PBEsol gives Al12NbTi3 (#229) a density of states N(E) averaged over approximately E_F ± 0.4 eV of 0.586 states/eV per atom and an alloy formation enthalpy from the Pm-3m parent compounds TiAl3 and NbAl3 of -0.178 meV/atom. PBEsol predicts that Mn3Fe6CoPt2 (Pmm2) (remark: doubtful) has a density of states N(E) averaged over approximately E_F ± 0.4 eV of 1.044 states/eV per atom, a near-E_F spin polarization of -9.70 % and a largest on-site spin moment of 2.771 μ_B. LDA gives AuCa3Ge2Sn3 (#157) a density of states N(E) averaged over approximately E_F ± 0.4 eV of 0.394 states/eV per atom. PBEsol predicts that a neutral Ag vacancy (next to 10 Ag and 2 Pt) in PtAg7 (Fm-3m) (32-atom cell) has a density of states N(E) averaged over approximately E_F ± 0.4 eV of 0.252 states/eV per atom. PBEsol+SOC gives a neutral Se vacancy (5-fold site) in Co9Se8 (I4/mmm) (34-atom cell) a density of states N(E) averaged over approximately E_F ± 0.4 eV of 0.774 states/eV per atom, a net spin magnetization integrated over the cell of 4.208 μ_B, a largest on-site spin moment of 1.078 μ_B and a largest absolute orbital contribution to an atom's magnetic moment of 0.060 μ_B. SOGGA11 gives Pd9Sb2Zr (#123) a density of states N(E) averaged over approximately E_F ± 0.4 eV of 0.481 states/eV per atom. r²SCAN gives Ge2NiRhSi2 (#8) a density of states N(E) averaged over approximately E_F ± 0.4 eV of 0.268 states/eV per atom and an alloy formation enthalpy from the R-3m parent compounds RhNiSi4 and RhNiGe4 of 38.56 meV/atom. HSE06 predicts that FeGe2 (I4/mcm) has a density of states N(E) averaged over approximately E_F ± 0.4 eV of 0.259 states/eV per atom, a near-E_F spin polarization of 22.79 % and a largest on-site spin moment of 2.687 μ_B. When it is measured, the ordered moment is 1 μB (for Fe, 4.2 K, approximate). optB88-vdW gives Sn4As3S (Cmmm) a density of states N(E) averaged over approximately E_F ± 0.4 eV of 0.434 states/eV per atom. revTPSS gives Na substituting for Co in CoSn2 (I4/mcm) (1 in 8) a density of states N(E) averaged over approximately E_F ± 0.4 eV of 0.575 states/eV per atom. LDA gives Sc2FeAu (P4/mmm) a density of states N(E) averaged over approximately E_F ± 0.4 eV of 0.670 states/eV per atom. PBEsol predicts that the point defect Co_Fe[0] (site 3 of 3) in CoFe3 (#139) (32-site supercell) has a density of states N(E) averaged over approximately E_F ± 0.4 eV of 0.740 states/eV per atom, a near-E_F spin polarization of 3.04 %, a net spin magnetization integrated over the cell of 72.38 μ_B and a largest on-site spin moment of 2.638 μ_B. PBEsol predicts that the point defect Au_Si in β-SiZr (1-in-12 replacement) has a density of states N(E) averaged over approximately E_F ± 0.4 eV of 0.405 states/eV per atom. HSE06 predicts that the point defect W_Mo in GaMo6Si (#200) (1-in-24 replacement) has a density of states N(E) averaged over approximately E_F ± 0.4 eV of 0.384 states/eV per atom. HSE06 predicts that AlNiS2 (#122) has a density of states N(E) averaged over approximately E_F ± 0.4 eV of 0.001 states/eV per atom and a largest on-site spin moment of 0.946 μ_B. r²SCAN gives the point defect W_Mo in Al4MoNi2Ti (#25) (1-in-4 replacement) a density of states N(E) averaged over approximately E_F ± 0.4 eV of 0.619 states/eV per atom.